First-principles data

At the PBEsol+DMFT level, Ru₅Ge (space group P2/m) (under uniaxial strain of +1% in the [010] direction) shows a largest local d moment surviving at long times in the paramagnet of 0.231 μB, a maximum short-time (τ = 0) d-shell moment of 1.585 μB and a mass enhancement m*/m of 1.235.
According to PET-OMat-S (machine-learned potential), Al₂V₆C (space group Immm) (remark: doubtful) has a heat of formation of -0.27 eV/atom.
At the PBEsol level, Zn3MoN4 (space group Pmn21) (-2% biaxial strain in the (001) plane) shows a lowest Γ-point phonon frequency excluding acoustic modes (imaginary reported as negative) of 103.5 1/cm, a mean electronic dielectric constant ε∞ of 7.876 and a direction-averaged n(0) of 2.806.
According to PBEsol, Sr₂GeTe₅ (space group Cm) has a heat of formation of -0.77 eV/atom.
According to AM05, Ca4La2AlInO2 (space group I4/mmm) has a V/N of 23.4 A^3/atom.
According to HSE06, Al₃Ti₃Si₂C₄ (space group P-3m1) (remark: without LO-TO splitting) has a maximum zone-center phonon frequency (no LO-TO splitting) of 746 1/cm.
According to HSE06, LaZn₂Si₂ (space group P4/mmm) (lattice fixed to that of Mg₂LaSi₂) has a theoretical E_gap of 0.00 eV.
According to BEEF-vdW, PtGe2 (space group Fm-3m) (on the lattice of PtSn2) has a lowest Γ-point phonon frequency excluding acoustic modes (imaginary reported as negative) of 40.71 1/cm.